Simulation summary

Formula	Case	Method	Remark	Result
hole-induced peroxide defect (self-trapped holes, net charge +2) in amorphous In-Ga-Zn oxide of atomic ratio In:Ga:Zn = 1:3:2	on atoms within a few Å of an O site at the top of the valence band, originally bonded to Zn at 1.93 Å, Zn at 2.07 Å, In at 2.09 Å, Zn at 2.14 Å	DD-PBE0	a learned potential made the glass; not checked against measurements, and a related check on crystals missed; a single hole may be bound too weakly; one site in one model	U_eff -0.81 eV
N occupying the oxygen site in underdense a-InGaZnO4 (ρ = 5.24 g cm⁻³)	site: O, original bonds: O–Ga 1.84 Å, O–Ga 1.84 Å, O–Zn 2.04 Å	DFT-r2SCAN	a learned potential made the glass; not checked against measurements, and a related check on crystals missed; a single hole may be bound too weakly; one site in one model	U_eff 0.71 eV
C dangling bond (backed by three Si, a C adatom over a second-layer C) near the interface of SiO2 on the polar faces of 4H-SiC (model 2)	in a-SiO2 0.4 Å from interface 1, the Si-face 4H-SiC(0001)/a-SiO2 interface	DFT-r2SCAN	one site in one model; the same calculation in HSE06 missed its lab check	Hubbard U of the defect level, U_eff, with q = 0 as the middle charge state 0.89 eV
N on O's site in amorphous In-Ga-Zn oxide (In:Ga:Zn = 2:3:1)	at an O site originally bonded to Ga at 1.94 Å, Ga at 2.06 Å, In at 2.23 Å, In at 2.37 Å	DFT-r2SCAN	a learned potential made the glass; not checked against measurements, and a related check on crystals missed; a single hole may be bound too weakly; one site in one model	U_eff -0.89 eV
H_i near the SiO2/GaN interface, both polar faces of GaN	depth 5.0 Å in GaN from interface 1 between Ga-face (0001) GaN and SiO2, coordinated by 1 N at q = +1, by 3 Ga at q = -1	DFT-r2SCAN	one site in one model; the same calculation in HSE06 missed its lab check	Hubbard U of the defect level, U_eff, with q = 0 as the middle charge state -1.73 eV
an O vacancy near the interface of amorphous Al2O3 on amorphous InGaZn4O7	1.0 Å into the amorphous InGaZn4O7 from interface 1, at a site bonded to 1 Al + 2 Ga + 1 Zn	DFT-HSE06	one site in one model; not converged with the cell's size; a lower structure may be missing; this method missed its lab check	Hubbard U of the defect level, U_eff, with q = +1 as the middle charge state -1.33 eV
O at an interstitial site in amorphous In-Ga-Zn oxide (In:Ga:Zn = 3:2:1 at. ratio)	at a site where it rests at charge 0 as a peroxide ion, with O bonded to In at 2.15 Å, Zn at 2.17 Å, In at 2.55 Å, and O bonded to Ga at 1.88 Å, Zn at 2.19 Å	HSE06 (relaxed in HSE06)	a learned potential made the glass; not checked against measurements, and a related check on crystals missed; one site in one model	U_eff -0.74 eV
N-doped amorphous In-Zn-O (one N_O, In:Zn = 1:3)	4-fold O site, pre-defect Zn–O distances 1.92/1.96/1.99/2.02 Å	HISS	a learned potential made the glass; not checked against measurements, and a related check on crystals missed; a single hole may be bound too weakly; one site in one model	U_eff 0.05 eV
O vacancy near the interface of the (001) face of monoclinic HfO2 on amorphous SiO2	interface 2, 2.6 Å deep in monoclinic HfO2, 4 bonds to Hf	DFT-r2SCAN	one site in one model; the same calculation in HSE06 missed its lab check	Hubbard U of the defect level, U_eff, with q = +1 as the middle charge state 0.23 eV
interstitial O in amorphous Ga-Zn oxide (Ga:Zn = 1:5)	at a site where it rests at charge 0 as a peroxide ion, with O bonded to Zn at 1.93 Å, Zn at 1.95 Å, and O bonded to Zn at 1.95 Å, Ga at 1.98 Å	HISS	a learned potential made the glass; not checked against measurements, and a related check on crystals missed; a single hole may be bound too weakly; one site in one model	U_eff -1.47 eV
O interstitial in amorphous Ga-Zn-O (Ga:Zn = 1:1)	at a site where it rests at charge 0 as a peroxide ion, with O bonded to Zn at 2.02 Å, Ga at 2.04 Å, Zn at 2.25 Å, and O bonded to Zn at 1.99 Å, Zn at 2.02 Å	DFT-HSE06	a learned potential made the glass; not checked against measurements, and a related check on crystals missed; a single hole may be bound too weakly; one site in one model	U_eff -0.81 eV
an O vacancy near the interface of amorphous Al2O3 on amorphous In3GaZn2O8	4.2 Å into the amorphous Al2O3 from interface 2, at a site bonded to 3 Al	HISS	one site in one model; not converged with the cell's size; an unsure charge correction; a lower structure may be missing; the same calculation in HSE06 missed its lab check	Hubbard U of the defect level, U_eff, with q = +1 as the middle charge state -1.29 eV
silicon vacancy (V_Si) in the vicinity of the Si(001)-Si3N4 interface	depth 1.1 Å in Si (interface 2), 2 N + 2 Si coordination	HISS	one site in one model; includes a wider rearrangement of the stack; the same calculation in HSE06 missed its lab check	Hubbard U of the defect level, U_eff, with q = -1 as the middle charge state 0.52 eV
a Si dangling bond (backed by three O) near the interface of SiO2 on Si0.75Ge0.25(110) strained to Si	4.3 Å into the amorphous SiO2 from interface 2	TASK	one site in one model; the same calculation in HSE06 missed its lab check	Hubbard U of the defect level, U_eff, with q = 0 as the middle charge state 2.10 eV
an N dangling bond (backed by two Si and one Ga) near the interface of Si3N4 on the polar faces of GaN	1.1 Å into the amorphous Si3N4 from interface 1, the Ga face, (0001), of GaN against Si3N4	DFT-HSE06	one site in one model; this method missed its lab check	Hubbard U of the defect level, U_eff, with q = 0 as the middle charge state 0.25 eV
Si dangling bond back-bonded to two N and one O near the Si2N2O/Si(001) interface	3.5 Å into the a-Si2N2O from interface 1	DFT-HSE06	one site in one model; this method missed its lab check	Hubbard U of the defect level, U_eff, with q = 0 as the middle charge state 1.80 eV
interstitial O in amorphous In-Ga-Zn oxide (In:Ga:Zn = 1:2:1)	at a site where it rests at charge 0 as a peroxide ion, with O bonded to Zn at 2.00 Å, Zn at 2.03 Å, Zn at 2.14 Å, and O bonded to Ga at 2.03 Å	DFT-HSE06	a learned potential made the glass; not checked against measurements, and a related check on crystals missed; a single hole may be bound too weakly; one site in one model	U_eff -1.39 eV
H_i near the interfaces of the Hf0.5Zr0.5O2/SiO2/Si(001) stack	1.0 Å into Si from interface 1, upper Si(001)/SiO2 interface, 2 Si bonds at q = +1, 1 Si bonds at q = -1	DFT-r2SCAN	one site in one model; a lower state of another sort isn't counted; not converged with the cell's size; its depth differs with its charge; the same calculation in HSE06 missed its lab check	Hubbard U of the defect level, U_eff, with q = 0 as the middle charge state -0.68 eV
dangling bond on Si bonded to three Si atoms near the interface of nitrogen-incorporated SiO2 on Si(001)	1.4 Å deep in Si, measured from interface 1	TASK	one site in one model; the same calculation in HSE06 failed its lab check	Hubbard U of the defect level, U_eff, with q = 0 as the middle charge state 1.00 eV
N on O's site in amorphous In-Ga-Zn oxide (In:Ga:Zn = 5:1:3)	at an O site originally bonded to Zn at 1.91 Å, Zn at 1.98 Å, In at 2.16 Å, In at 2.23 Å	HSE06 (relaxed in HSE06)	a learned potential made the glass; not checked against measurements, and a related check on crystals missed; one site in one model	U_eff -0.64 eV
interstitial molecular O2 in amorphous indium gallium oxide (In:Ga = 1:2)	at a void-edge site hosting molecular O2 (S = 1) at q = 0, neither O coordinated to a metal	DFT-r2SCAN	a learned potential made the glass; not checked against measurements, and a related check on crystals missed; one site in one model; includes a lasting rearrangement of the glass	U_eff 0.12 eV
interstitial molecular O2 in amorphous gallium zinc oxide (Ga:Zn = 1:2)	at a void-edge site hosting molecular O2 (S = 1) at q = 0, neither O coordinated to a metal	HISS	a learned potential made the glass; not checked against measurements, and a related check on crystals missed; one site in one model; includes a lasting rearrangement of the glass	U_eff -0.29 eV
As on Ga's site near the interface of Al2O3 on As-terminated In0.5Ga0.5As(001)	2.2 Å into the In0.5Ga0.5As from interface 2, the lower As-terminated (001) face of In0.5Ga0.5As against Al2O3, at a site bonded to 4 As	TASK	one site in one model; includes a wider rearrangement of the stack; the same calculation in HSE06 missed its lab check	Hubbard U of the defect level, U_eff, with q = +1 as the middle charge state 0.07 eV
N on O's site in amorphous In-Ga-Zn oxide (In:Ga:Zn = 3:1:1)	at an O site originally bonded to In at 2.09 Å, In at 2.12 Å, In at 2.15 Å	HSE06 (relaxed in HSE06)	a learned potential made the glass; not checked against measurements, and a related check on crystals missed; one site in one model	U_eff 0.66 eV